First-principles data

Q: What does PBEsol on rescaled r2SCAN geometries give for the point defect H_i in ScAl (space group Pm-3m, #221) (under 1 bar of H2, if no compound forms) (remark: not checked against measurements)?
A: The log10 of the solubility in H atoms per host atom (100 °C) is -3.8, the log10 of the solubility in H atoms per host atom (400 °C) is -3.5 and the log10 of the solubility in H atoms per host atom (800 °C) is -3.3.

Q: What does r²SCAN give for the point defect H_i in PtAl2 (space group Fm-3m, #225) (under 1 bar of H2, if no compound forms) (remark: not checked against measurements)?
A: The log10 of the solubility in H atoms per host atom (100 °C) is -11.7, the log10 of the solubility in H atoms per host atom (400 °C) is -7.6 and the log10 of the solubility in H atoms per host atom (800 °C) is -5.7.

Q: What does r²SCAN give for the point defect H_i in MoC (space group P-6m2, #187) (under 1 bar of H2, if no compound forms) (remark: not checked against measurements)?
A: The log10 of the solubility in H atoms per host atom (100 °C) is -12.5, the log10 of the solubility in H atoms per host atom (400 °C) is -8.6 and the log10 of the solubility in H atoms per host atom (800 °C) is -6.8.

Task: estimate the r2SCAN+rVV10 on rescaled r2SCAN geometries result for the point defect H_i in Pd (space group Fm-3m, #225) (under 1 bar of H2, if no compound forms) (remark: run without spin, though r2SCAN would give the crystal moments; beyond the dilute limit, so only a formal value).
Answer: log10 of the solubility in H atoms per host atom (100 °C) 0.4, log10 of the solubility in H atoms per host atom (400 °C) -0.7 and log10 of the solubility in H atoms per host atom (800 °C) -1.2

Q: What does PBEsol on rescaled RPBE geometries give for H at a vacancy trap site in Fe (space group Im-3m, #229) (ferromagnetic, vacancies in equilibrium, under 1 bar of H2, if no compound forms) (remark: not checked against measurements)?
A: The log10 of the solubility in H atoms per host atom (100 °C) is -27.1, the log10 of the solubility in H atoms per host atom (400 °C) is -16.1 and the log10 of the solubility in H atoms per host atom (800 °C) is -10.9.

Task: estimate the r2SCAN+rVV10 on rescaled r2SCAN geometries result for interstitial H in VSi2 (space group P6222) (under 1 bar of H2, if no compound forms) (remark: not checked against measurements).
Answer: log10 of the solubility in H atoms per host atom (100 °C) -16.3, log10 of the solubility in H atoms per host atom (400 °C) -10.7 and log10 of the solubility in H atoms per host atom (800 °C) -8.1

Q: What does r²SCAN give for H at a vacancy trap site in Os (space group P63/mmc, #194) (vacancies in equilibrium, under 1 bar of H2, if no compound forms) (remark: not checked against measurements)?
A: The log10 of the solubility in H atoms per host atom (100 °C) is -47.7, the log10 of the solubility in H atoms per host atom (400 °C) is -27.8 and the log10 of the solubility in H atoms per host atom (800 °C) is -18.6.

Q: What does PBEsol on rescaled RPBE geometries give for interstitial H in Co (space group Fm-3m) (ferromagnetic, under 1 bar of H2, if no compound forms) (remark: beyond the dilute limit, so only a formal value)?
A: The log10 of the solubility in H atoms per host atom (100 °C) is -1.9.

Q: What does RPBE on rescaled r2SCAN geometries give for interstitial H in Ti2N (space group P42/mnm) (under 1 bar of H2, if no compound forms) (remark: not checked against measurements)?
A: The log10 of the solubility in H atoms per host atom (800 °C) is -2.4.

Task: estimate the RPBE on rescaled r2SCAN geometries result for the point defect H_i in IrAl (space group Pm-3m, #221) (under 1 bar of H2, if no compound forms) (remark: not checked against measurements; the real crystal is probably full of vacancies, unlike this ideal one).
Answer: log10 of the solubility in H atoms per host atom (100 °C) -25.3, log10 of the solubility in H atoms per host atom (400 °C) -15.5 and log10 of the solubility in H atoms per host atom (800 °C) -10.9

Q: What does r²SCAN give for the point defect H_i in Ta2N (space group P-31m, #162) (under 1 bar of H2, if no compound forms) (remark: not checked against measurements)?
A: The log10 of the solubility in H atoms per host atom (100 °C) is -7.3, the log10 of the solubility in H atoms per host atom (400 °C) is -5.7 and the log10 of the solubility in H atoms per host atom (800 °C) is -4.9.

Task: estimate the r2SCAN+rVV10 on rescaled r2SCAN geometries result for the point defect H_i in AuAl2 (space group Fm-3m, #225) (under 1 bar of H2, if no compound forms) (remark: not checked against measurements).
Answer: log10 of the solubility in H atoms per host atom (100 °C) -15.8, log10 of the solubility in H atoms per host atom (400 °C) -9.7 and log10 of the solubility in H atoms per host atom (800 °C) -6.9

Task: estimate the RPBE on rescaled r2SCAN geometries result for the point defect H_i in VN (space group P-6m2, #187) (under 1 bar of H2, if no compound forms) (remark: not checked against measurements).
Answer: log10 of the solubility in H atoms per host atom (100 °C) -19.8, log10 of the solubility in H atoms per host atom (400 °C) -12.7 and log10 of the solubility in H atoms per host atom (800 °C) -9.5

Task: estimate the r²SCAN result for the point defect H_i in Ni2Si (space group Pnma, #62) (under 1 bar of H2, if no compound forms) (remark: not checked against measurements).
Answer: log10 of the solubility in H atoms per host atom (100 °C) -16.5, log10 of the solubility in H atoms per host atom (400 °C) -10.7 and log10 of the solubility in H atoms per host atom (800 °C) -8.0

Task: estimate the r²SCAN result for H at a vacancy trap site in V (space group Im-3m, #229) (vacancies in equilibrium, under 1 bar of H2, if no compound forms) (remark: not checked against measurements; run without spin, though r2SCAN would give the crystal moments).
Answer: log10 of the solubility in H atoms per host atom (100 °C) -27.2, log10 of the solubility in H atoms per host atom (400 °C) -16.2 and log10 of the solubility in H atoms per host atom (800 °C) -11.2

Task: estimate the r2SCAN+rVV10 on rescaled r2SCAN geometries result for the point defect H_i in MoP (space group P-6m2, #187) (under 1 bar of H2, if no compound forms) (remark: not checked against measurements).
Answer: log10 of the solubility in H atoms per host atom (100 °C) -10.4, log10 of the solubility in H atoms per host atom (400 °C) -7.4 and log10 of the solubility in H atoms per host atom (800 °C) -6.1

Q: What does PBEsol on rescaled r2SCAN geometries give for the point defect H_i in WN (space group Pm-3m, #221) (under 1 bar of H2, if no compound forms) (remark: not checked against measurements)?
A: The log10 of the solubility in H atoms per host atom (400 °C) is -2.7 and the log10 of the solubility in H atoms per host atom (800 °C) is -3.1.

Q: What does r2SCAN+rVV10 on rescaled r2SCAN geometries give for interstitial H in NbC (space group Fm-3m) (under 1 bar of H2, if no compound forms) (remark: not checked against measurements; the defect's cell may have distorted, which slightly raises its energy)?
A: The log10 of the solubility in H atoms per host atom (100 °C) is -29.7, the log10 of the solubility in H atoms per host atom (400 °C) is -17.8 and the log10 of the solubility in H atoms per host atom (800 °C) is -12.3.

Task: estimate the r²SCAN result for H trapped at a vacancy in Pt (space group Fm-3m) (vacancies in equilibrium, under 1 bar of H2, if no compound forms) (remark: not checked against measurements; run without spin, though r2SCAN would give the crystal moments).
Answer: log10 of the solubility in H atoms per host atom (100 °C) -10.1, log10 of the solubility in H atoms per host atom (400 °C) -6.7 and log10 of the solubility in H atoms per host atom (800 °C) -5.1

Q: What does r2SCAN+rVV10 on rescaled r2SCAN geometries give for the point defect H_i in HfC (space group Fm-3m, #225) (under 1 bar of H2, if no compound forms) (remark: not checked against measurements)?
A: The log10 of the solubility in H atoms per host atom (100 °C) is -15.0, the log10 of the solubility in H atoms per host atom (400 °C) is -9.7 and the log10 of the solubility in H atoms per host atom (800 °C) is -7.3.

Q: What does r2SCAN+rVV10 on rescaled r2SCAN geometries give for the point defect H_i in IrSi (space group Pnma, #62) (under 1 bar of H2, if no compound forms) (remark: not checked against measurements)?
A: The log10 of the solubility in H atoms per host atom (100 °C) is -10.9, the log10 of the solubility in H atoms per host atom (400 °C) is -7.4 and the log10 of the solubility in H atoms per host atom (800 °C) is -5.8.

Task: estimate the r2SCAN+rVV10 on rescaled r2SCAN geometries result for H trapped at a vacancy in Al (space group Fm-3m) (vacancies in equilibrium, under 1 bar of H2, if no compound forms) (remark: not checked against measurements).
Answer: log10 of the solubility in H atoms per host atom (100 °C) -18.3, log10 of the solubility in H atoms per host atom (400 °C) -11.3 and log10 of the solubility in H atoms per host atom (800 °C) -8.0

Task: estimate the RPBE on rescaled r2SCAN geometries result for the point defect H_i in NiSi (space group Pnma, #62) (under 1 bar of H2, if no compound forms) (remark: not checked against measurements).
Answer: log10 of the solubility in H atoms per host atom (100 °C) -18.3, log10 of the solubility in H atoms per host atom (400 °C) -11.8 and log10 of the solubility in H atoms per host atom (800 °C) -8.7

Q: What does PBEsol on rescaled r2SCAN geometries give for H at a vacancy trap site in Ag (space group Fm-3m, #225) (vacancies in equilibrium, under 1 bar of H2, if no compound forms) (remark: not checked against measurements)?
A: The log10 of the solubility in H atoms per host atom (100 °C) is -17.5, the log10 of the solubility in H atoms per host atom (400 °C) is -10.6 and the log10 of the solubility in H atoms per host atom (800 °C) is -7.4.

Task: estimate the r2SCAN+rVV10 on rescaled r2SCAN geometries result for the point defect H_i in TiAl (space group P4/mmm, #123) (under 1 bar of H2, if no compound forms) (remark: not checked against measurements; run without spin, though r2SCAN would give the crystal moments).
Answer: log10 of the solubility in H atoms per host atom (400 °C) -2.4 and log10 of the solubility in H atoms per host atom (800 °C) -2.8

Q: What does r²SCAN give for the point defect H_i in Au (space group Fm-3m, #225) (under 1 bar of H2, if no compound forms)?
A: The log10 of the solubility in H atoms per host atom (100 °C) is -14.9, the log10 of the solubility in H atoms per host atom (400 °C) is -9.4 and the log10 of the solubility in H atoms per host atom (800 °C) is -6.7.

Task: estimate the r2SCAN+rVV10 on rescaled r2SCAN geometries result for the point defect H_i in ZrSi2 (space group Cmcm, #63) (under 1 bar of H2, if no compound forms) (remark: not checked against measurements).
Answer: log10 of the solubility in H atoms per host atom (100 °C) -16.4, log10 of the solubility in H atoms per host atom (400 °C) -10.5 and log10 of the solubility in H atoms per host atom (800 °C) -7.8

Q: What does r²SCAN give for the point defect H_i in NbN (space group P-6m2, #187) (under 1 bar of H2, if no compound forms) (remark: not checked against measurements)?
A: The log10 of the solubility in H atoms per host atom (100 °C) is -13.8, the log10 of the solubility in H atoms per host atom (400 °C) is -9.4 and the log10 of the solubility in H atoms per host atom (800 °C) is -7.4.

Q: What does PBEsol on rescaled r2SCAN geometries give for interstitial H in ZrB2 (space group P6/mmm) (under 1 bar of H2, if no compound forms) (remark: not checked against measurements)?
A: The log10 of the solubility in H atoms per host atom (100 °C) is -20.8, the log10 of the solubility in H atoms per host atom (400 °C) is -13.1 and the log10 of the solubility in H atoms per host atom (800 °C) is -9.6.

Q: What does r2SCAN+rVV10 on rescaled r2SCAN geometries give for the point defect H_i in Ta (space group Im-3m, #229) (under 1 bar of H2, if no compound forms) (remark: beyond the dilute limit, so only a formal value)?
A: The log10 of the solubility in H atoms per host atom (100 °C) is 3.5, the log10 of the solubility in H atoms per host atom (400 °C) is 0.7 and the log10 of the solubility in H atoms per host atom (800 °C) is -0.6.

Q: What does PBEsol on rescaled r2SCAN geometries give for interstitial H in RhAl (space group Pm-3m) (under 1 bar of H2, if no compound forms) (remark: not checked against measurements)?
A: The log10 of the solubility in H atoms per host atom (100 °C) is -18.7, the log10 of the solubility in H atoms per host atom (400 °C) is -11.6 and the log10 of the solubility in H atoms per host atom (800 °C) is -8.3.